With RPBE//r²SCAN+rVV10, we obtain for the reaction Cu(CO)* + 2 Cl* → Cu vacancy + CuCl2(CO)(g) at a top Cu atom (originally bonded to 4 Cl) on CuCl2 (001) surface (cell area 1.67 nm²) (remark: not checked against measurements; a lower magnetic state may exist; an electron also moves, which the equation doesn't show; its electronic state is in doubt) an energy change on desorption of the etch product of 0.61 eV.
With r²SCAN+rVV10, we obtain for the reaction In(CH3)* + 2 F* → In vacancy + InF2(CH3)(g) at a top In atom (originally bonded to 6 F) on InF3 (01-12) surface (cell area 1.17 nm²) (remark: not checked against measurements) an energy change on desorption of the etch product of 3.81 eV.
With RPBE//r²SCAN+rVV10, we obtain for the reaction Al(PMe3)* + 3 F* → Al vacancy + AlF3(PMe3)(g) at a top Al atom (originally bonded to 5 F) on alpha-AlF3(11-20) (cell area 1.39 nm²) (remark: not checked against measurements) an energy change on desorption of the etch product of 1.67 eV.
With rev-vdW-DF2//r²SCAN+rVV10, we obtain for the reaction Hf(NH3)2* + 4 F* → Hf vacancy + HfF4(NH3)2(g) at a top Hf atom (originally bonded to 6 F) on HfF4 (100) surface (cell area 1.52 nm²) (remark: not checked against measurements) an energy change on desorption of the etch product of 3.46 eV.
With RPBE//r²SCAN+rVV10, we obtain for the reaction Ga(OiPr)2* + F* → Ga vacancy + GaF(OiPr)2(g) at a top Ga atom (originally bonded to 3 F and 2 O) on fluorinated β-Ga2O3(010) with 11.6 F/nm² (cell area 1.37 nm²) (remark: not checked against measurements; a state may be metastable; the surface is metastable, as it has a lower form) an energy change on desorption of the etch product of 2.04 eV.
With rev-vdW-DF2//r²SCAN+rVV10, we obtain for the reaction La(THF)* + 3 F* → La vacancy + LaF3(THF)(g) at a top La atom (originally bonded to 9 F) on LaF3 (0001) surface (cell area 1.33 nm²) (remark: not checked against measurements) an energy change on desorption of the etch product of 5.16 eV.
Calculations on the reaction Hf(CH3)4* → Hf vacancy + Hf(CH3)4(g) at a top Hf atom (originally bonded to 6 F) on HfOF2 (amorphous) (cell area 1.39 nm²) with rev-vdW-DF2//r²SCAN+rVV10 (remark: not checked against measurements; one site of one small amorphous model) yield an energy change on desorption of the etch product of 1.83 eV.
With ωB97M-V//r²SCAN+rVV10, we obtain for the reaction Zr(CH3CN)* + 4 F* → Zr vacancy + ZrF4(CH3CN)(g) at a top Zr atom (originally bonded to 6 F) on β-ZrF4 (100) surface (cell area 1.54 nm²) (remark: not checked against measurements) an energy change on desorption of the etch product of 4.27 eV.
With HSE06-D3(BJ)//r²SCAN+rVV10, we obtain for the reaction Sn(acac)2* + 2 F* → Sn vacancy + SnF2(acac)2(g) at a top Sn atom (originally bonded to 5 O and 1 F) on fluorinated rutile SnO2 (110) facet with 9.3 × 10¹⁴ F atoms/cm² (cell area 1.29 nm²) (remark: not checked against measurements; a state may be metastable; sensitive to the slab's thickness) an energy change on desorption of the etch product of 3.77 eV.
With RPBE//r²SCAN+rVV10, we obtain for the reaction Cd(CH3COO)* + F* → Cd vacancy + CdF(CH3COO)(g) at a top Cd atom (originally bonded to 7 F) on CdF2(111) (1.50 nm² cell) (remark: not checked against measurements) an energy change on desorption of the etch product of 2.02 eV.
With rev-vdW-DF2//r²SCAN+rVV10, we obtain for the reaction Rh(HCOO)2* → Rh(HCOO)2(g) at the added Rh atom (originally bonded to 3 Rh) on Rh(111) (one adatom) (cell area 1.55 nm²) (remark: not checked against measurements; its electronic state is in doubt; r2SCAN+rVV10's magnetism here may be an artefact) an energy change on desorption of the etch product of 3.65 eV.
With ωB97M-V//r²SCAN+rVV10, we obtain for the reaction Ga(PMe3)* + 3 F* → Ga vacancy + GaF3(PMe3)(g) at a top Ga atom (originally bonded to 5 F) on 5-fold site on the GaF3(01-12) surface (cell area 2.01 nm²) (remark: not checked against measurements) an energy change on desorption of the etch product of 5.38 eV.
Calculations on the reaction Zr* + 4 F* → Zr vacancy + ZrF4(g) at a top Zr atom (originally bonded to already come out onto the surface, 6.4 Å from its site, and has 6 F) on fluorinated m-ZrO2(-111), F areal density 18.0 × 10¹⁴ cm⁻² (rebuilt surface, 1.33 nm² simulation cell) with HSE06-D3(BJ)//r²SCAN+rVV10 (remark: not checked against measurements; the surface has many rebuilt forms, and lower ones may exist; the surface is metastable, as it has a lower form) yield an energy change on desorption of the etch product of 2.46 eV.
Calculations on the reaction Hf(C2H5)3* + F* → Hf vacancy + HfF(C2H5)3(g) at a top Hf atom (originally bonded to 6 F) on HfF4 (amorphous) (cell area 1.39 nm²) with rev-vdW-DF2//r²SCAN+rVV10 (remark: not checked against measurements; one site of one small amorphous model) yield an energy change on desorption of the etch product of 1.98 eV.
With rev-vdW-DF2//r²SCAN+rVV10, we obtain for the reaction ZnCl2(CH3CN)2* + 2 H* (on O) → Zn vacancy holding 2 H + ZnCl2(CH3CN)2(g) at a top Zn atom (originally bonded to 3 O) on bare (10-10) surface of wurtzite ZnO (cell area 1.34 nm²) (remark: not checked against measurements; a state may be metastable) an energy change on desorption of the etch product of 2.75 eV.
Calculations on the reaction In(CH3)* + 2 F* → In vacancy + InF2(CH3)(g) at a top In atom (originally bonded to 3 O and 3 F) on fluorinated bixbyite In2O3(111), with 3.4 F per nm² (1.78 nm² cell) with ωB97M-V//r²SCAN+rVV10 (remark: not checked against measurements; a state may be metastable) yield an energy change on desorption of the etch product of 5.04 eV.
With HSE06-D3(BJ)//r²SCAN+rVV10, we obtain for the reaction Al(NMe2)2* + F* → Al vacancy + AlF(NMe2)2(g) at a top Al atom (originally bonded to 3 O and 3 F) on fluorinated α-Al2O3(0001), with 15.3 F per nm² (1.37 nm² cell) (remark: not checked against measurements; a state may be metastable) an energy change on desorption of the etch product of 2.04 eV.
With ωB97M-V//r²SCAN+rVV10, we obtain for the reaction Co(NH3)* + 2 Cl* → Co vacancy + CoCl2(NH3)(g) at a top Co atom (originally bonded to 5 Cl) on CoCl2 (10-14) surface (cell area 1.49 nm²) (remark: not checked against measurements) an energy change on desorption of the etch product of 3.07 eV.
Calculations on the reaction Hf(CH3CN)2* + 4 F* → Hf vacancy + HfF4(CH3CN)2(g) at a top Hf atom (originally bonded to already come out onto the surface, 6.3 Å from its site, and has 6 F) on fluorinated monoclinic HfO2(-111), with 18.3 F per nm² (in a rebuilt form of the surface, 1.31 nm² cell) with HSE06-D3(BJ)//r²SCAN+rVV10 (remark: not checked against measurements; the surface has many rebuilt forms, and lower ones may exist; the surface is metastable, as it has a lower form) yield an energy change on desorption of the etch product of 4.19 eV.
Calculations on the reaction Al(acac)2* + F* → Al vacancy + AlF(acac)2(g) at a top Al atom (originally bonded to 4 F and 2 O) on AlOF (amorphous) (rebuilt surface, 1.39 nm² simulation cell) with rev-vdW-DF2//r²SCAN+rVV10 (remark: not checked against measurements; a state may be metastable; one site of one small amorphous model) yield an energy change on desorption of the etch product of 4.13 eV.
With RPBE//r²SCAN+rVV10, we obtain for the reaction Ti(OCH3)4* + 4 H* (on O) → Ti vacancy holding 4 H + Ti(OCH3)4(g) at a top Ti atom (originally bonded to 5 O) on bare anatase TiO2 (101) slab (cell area 1.55 nm²) (remark: not checked against measurements; a state may be metastable) an energy change on desorption of the etch product of 0.09 eV.
Calculations on the reaction ZnCl2* → ZnCl2(g) at the added Zn atom (originally bonded to 5 F) on ZnF2(110) with one added ZnF2 unit (cell area 1.65 nm²) with rev-vdW-DF2//r²SCAN+rVV10 (remark: not checked against measurements) yield an energy change on desorption of the etch product of 1.35 eV.
With HSE06-D3(BJ)//r²SCAN+rVV10, we obtain for the reaction Ni* + 2 Cl* → NiCl2(g) at the added Ni atom (originally bonded to 4 Cl) on NiCl2(10-14) with one added NiCl2 unit (1.44 nm² cell) (remark: not checked against measurements) an energy change on desorption of the etch product of 1.48 eV.
Calculations on the reaction Zr(NH3)* + 4 F* → Zr vacancy + ZrF4(NH3)(g) at a top Zr atom (originally bonded to already come out onto the surface, 6.4 Å from its site, and has 6 F) on fluorinated m-ZrO2(-111), F areal density 18.0 × 10¹⁴ cm⁻² (rebuilt surface, 1.33 nm² simulation cell) with ωB97M-V//r²SCAN+rVV10 (remark: not checked against measurements; includes a rearrangement of the surface; the surface has many rebuilt forms, and lower ones may exist; the surface is metastable, as it has a lower form) yield an energy change on desorption of the etch product of 2.93 eV.